## SiO2 on Si(001), Si atom (bonded to 1 F at 1.57 Å and 3 O at 1.60 Å; bonded to the added F; 3.7 Å into the amorphous SiO2 from the interface) at an O dangling bond (backed by one Si) with F in place of the O (charge 0; 3.9 Å into the amorphous SiO2 from the interface) in a stack
PBEsol ΔSCF on HSE06 geometries results
remark: atoms' shifts narrowly missed their lab check; one small model of the interface; the frozen core made Si's shifts 12% too large in test molecules
Si 2p chemical shift relative to the same atom in the absence of the defect: 0.62 eV
Si 2p ΔBE, initial-state part (with defect minus without, same atom): 0.52 eV
final-state contribution to the Si 2p core-level shift relative to the same atom without the defect: 0.10 eV